Calculated properties

formula & symmetry & system & theory & remark & result \\
\hline
HfWO4 & #14 & - & PET-OMat-S (machine-learned potential) & - & volume 12.6 Å^3/atom \\
orthorhombic nickel monosilicide (001) & #62 & 11.0 Å film & GGA-PBE & doubtful: it includes the strain energy of another functional's geometry & surface energy 1.87 J/m² \\